Calculated properties

Formula & Symmetry & System & Theory & Remark & Result \\
\hline
α-cristobalite SiO2(101) surface with 4.9 single silanol groups per nm² & - & band of the antisymmetric Ir-C stretch of CH bonded to two C and Ir (mixed with the rock of CH2 bonded to two C; the lower in wavenumber of 2 such; one mode per cell) at the reacting site after the step O-H* + Ir(EtCp)(cod) → O-Ir(cod)* + EtCpH (cod = 1,5-cyclooctadiene), cell covering 1.6 square nanometres & DFT-PBEsol & such values missed their lab check in r2SCAN+rVV10; another conformer than in r2SCAN+rVV10; the product may have lower forms & band position (harmonic approximation) 426 cm⁻¹ \\
aqueous WO2(OH)-OWO2OH + F⁻ reaction (W–O cleavage, WO3 cluster model) & - & 3 added explicit waters, c(etchant) = 1 mol/L, via initial addition of the new group to the metal & PBE0-D3(BJ)/SMD//B3LYP-D4 & this method missed its lab check; includes the metal's uptake of water; the metal may hold too few waters; forms with a further bridge, which can be much lower, were left out & Gibbs free energy of the first transition state (W-F bond formation) relative to the separated reactants at 25 °C -29.7 kJ/mol; G_rel of the intermediate after coordination of a new non-water ligand to the metal and before bond cleavage (25 °C, reference: separated reactants) -71.4 kJ/mol \\
rutile GeO2 & P4_2/mnm & Si_Ge–H_i, charge +1, Cs symmetry, local vibrational mode: the 3rd highest of 4, a bend or wag of H across its bond to O & HSE06 at r2SCAN's lattice & - & harmonic wavenumber ν̃ 960 cm⁻¹ \\
hydroxylated anatase TiO2(001), with 4.7 terminal OH per nm² & - & adsorbed product of the step O-H* + O-TiBr3* → (O)2TiBr2* + HBr (earlier: TiBr4 binds at O-H and loses Br as HBr), coverage 0.78 per nm² & r2SCAN on r2SCAN+rVV10 geometries & the real surface's full reconstruction is left out; the product may have lower forms & ΔE_vac relative to the adsorbate-free surface 0.22 eV \\
H/Si(100)-(2×1) (1 H per dimer atom, then H → Br at 6.8 nm⁻²) & - & recoil ejection of SiBr from the surface, SiBr group with 3 Si–Si bonds to the solid and its Si at 2.10 Å below the outermost atom, launched as a whole along the outward normal, 1.18 nm² surface cell, T = 0 K & r2SCAN molecular dynamics & not checked against measurements & outward translational energy of desorbed SiBr (estimated, 16.44 eV recoil) 6.09 eV; outward translational energy of desorbed SiBr (estimated, 17.36 eV recoil) 8.00 eV; outward translational energy of desorbed SiBr (estimated, 21.61 eV recoil) 13.28 eV \\
Hf0.5Zr0.5O2 in the orthorhombic Pbcn structure with 12.5% Al and 6.25% W substitution on the cation sublattice & - & zero external stress, random alloy modelled by one Hf13Zr13Al4W2O64 SQS & r2SCAN+rVV10 & - & effective number of nearest neighbors of Al 5.5; d_mean(Al), bond length 1.937 angstrom; effective number of nearest neighbors of Hf 5.7; d_mean(Hf), bond length 2.071 angstrom; effective number of nearest neighbors of Zr 5.7; d_mean(Zr), bond length 2.089 angstrom \\
elementary step SiH3Cl* → SiH2Cl* + H* on the Si termination of CoSi2(111) at 9.9 nm⁻² Cl precoverage & - & 1.12 nm² of surface per periodic cell & harmonic transition-state theory on RPBE//rev-vdW-DF2 & the layer has a lower arrangement that the search missed; the surface itself rearranges; the layer rearranges into a higher form than its reference, and a lower one may exist; may include a further rebuilding of the surface; DFT didn't follow the whole path & log10(sr) at 300 °C, with sr the reactive sticking coefficient without blocking by the layer -23.7 \\
SiO2 model cluster Si(OH)2F-OSiH3 at the first transition state of its silicon–oxygen bond cleavage by HF in aqueous medium & - & 1 further explicit water, etchant at 1 mol/L, associative path; at this point: Si-F forms and 2 H transfers & ωB97M-V/SMD//B3LYP-D4 & - & Si-O WBO (bond to leaving group) 0.71; IAO atomic charge at the Si centre 1.97 e; partial charge on the leaving oxygen from intrinsic atomic orbital analysis -1.02 e; WBI of the forming Si–F bond 0.24 \\